tetragonal HfThN₂Te (I4mm, tetragonal) by HSE06 => net magnetic moment μ 0.00 μB per atom
tetragonal Pt₂BaSb₂ (P4/nmm, tetragonal) by r²SCAN => net magnetic moment μ 0.00 μB per atom
tetragonal VTiH₄ (P4/mmm, tetragonal) by r²SCAN => net magnetic moment μ 0.29 μB per atom
tetragonal LaPbO₂Cl (P4/mmm, tetragonal) by r²SCAN => net magnetic moment μ 0.00 μB per atom
cubic Laves phase Pt₂Sr by r²SCAN => net magnetic moment μ 0.00 μB per atom
Ba3B2N4 (Pnna) by r²SCAN => net magnetic moment μ 0.00 μB per atom
LaSiBi (Cmcm) by r²SCAN+rVV10 => net magnetic moment μ 0.00 μB per atom
InBr3 (C2/m) by vdW-DF-cx => net magnetic moment μ 0.00 μB per atom